DFT results

Task: estimate the r2SCAN+rVV10 result for ZnGeAs2 (101) covered by ZnSiAs2 (101), lattice match 2 (remark: not checked against measurements).
Answer: ΔE_v (ZnSiAs2 relative to ZnGeAs2) -0.23 eV and ΔE_c (ZnSiAs2 relative to ZnGeAs2) 0.50 eV

Q: What does r2SCAN+rVV10 with HSE06 band edges give for P41212 SiO2(100) on Pnma P2O5(100)?
A: The ΔE_v (SiO2 relative to P2O5) is -2.41 eV and the ΔE_c (SiO2 relative to P2O5) is -2.46 eV.

Q: What does r2SCAN+rVV10 with HSE06 band edges give for InGaSb2 (100) [zincblende (110)] covered by Cu2S (100)?
A: The ΔE_v (Cu2S relative to InGaSb2) is -0.90 eV and the ΔE_c (Cu2S relative to InGaSb2) is 0.31 eV.

Task: estimate the r2SCAN+rVV10 with HSE06 band edges result for Zn2V2O7 (110) covered by CaF2 (111).
Answer: ΔE_v (CaF2 relative to Zn2V2O7) -2.39 eV and ΔE_c (CaF2 relative to Zn2V2O7) 3.65 eV

Q: What does r2SCAN+rVV10 with HSE06 band edges give for Ge2Sb2Te5 (0001) covered by Li2Te (111)?
A: The ΔE_v (Li2Te relative to Ge2Sb2Te5) is -0.43 eV and the ΔE_c (Li2Te relative to Ge2Sb2Te5) is 2.15 eV.

Q: What does r2SCAN+rVV10 with HSE06 band edges give for P3121 Te(10-10) on P63/mmc LaSeF(0001)?
A: The ΔE_v (Te relative to LaSeF) is -0.15 eV and the ΔE_c (Te relative to LaSeF) is -2.19 eV.

Task: estimate the r2SCAN+rVV10 with HSE06 band edges result for Li2Te (110) covered by MgF2 (110).
Answer: ΔE_v (MgF2 relative to Li2Te) -6.02 eV and ΔE_c (MgF2 relative to Li2Te) 0.69 eV

Task: estimate the r2SCAN+rVV10 with HSE06 band edges result for SrWO4 (101) covered by rhombohedral MoS2 (0001).
Answer: ΔE_v (MoS2 relative to SrWO4) 1.20 eV and ΔE_c (MoS2 relative to SrWO4) -3.34 eV

Task: estimate the r2SCAN+rVV10 with HSE06 band edges result for ferroelectric orthorhombic HfO2 (210) covered by CdP2 (110).
Answer: ΔE_v (CdP2 relative to HfO2) 3.18 eV and ΔE_c (CdP2 relative to HfO2) -0.75 eV

Task: estimate the r2SCAN+rVV10 with HSE06 band edges result for F-43m AlAs(110) on I-42d AgAlTe2(101).
Answer: ΔE_v (AlAs relative to AgAlTe2) -0.04 eV and ΔE_c (AlAs relative to AgAlTe2) -0.02 eV

Q: What does r2SCAN+rVV10 with HSE06 band edges give for P4/nmm BaZrN2(001) on Pa-3 PtAs2(100)?
A: The ΔE_v (BaZrN2 relative to PtAs2) is -1.04 eV.

Task: estimate the r2SCAN+rVV10 result for BeTe (110) covered by ZnSiAs2 (110) (remark: not checked against measurements).
Answer: ΔE_v (ZnSiAs2 relative to BeTe) 0.11 eV and ΔE_c (ZnSiAs2 relative to BeTe) -0.60 eV

Q: What does r2SCAN+rVV10 with HSE06 band edges give for Cu3NbSe4 (110) covered by InGaAs2 (112) [zincblende (110)]?
A: The ΔE_v (InGaAs2 relative to Cu3NbSe4) is 0.73 eV and the ΔE_c (InGaAs2 relative to Cu3NbSe4) is -0.86 eV.

Task: estimate the r2SCAN+rVV10 with HSE06 band edges result for P-3m1 SrZn2P2(0001) on I41/a SrWO4(101).
Answer: ΔE_v (SrZn2P2 relative to SrWO4) 3.30 eV and ΔE_c (SrZn2P2 relative to SrWO4) -1.21 eV

Q: What does r2SCAN+rVV10 with HSE06 band edges give for Fm-3m CrN(100) on Pm-3m KMgH3(110)?
A: The ΔE_v (CrN relative to KMgH3) is 1.68 eV and the ΔE_c (CrN relative to KMgH3) is -0.31 eV.

Q: What does r2SCAN+rVV10 with HSE06 band edges give for GeAsSe (001) covered by ZnSiN2 (010)?
A: The ΔE_v (ZnSiN2 relative to GeAsSe) is -0.23 eV and the ΔE_c (ZnSiN2 relative to GeAsSe) is 2.37 eV.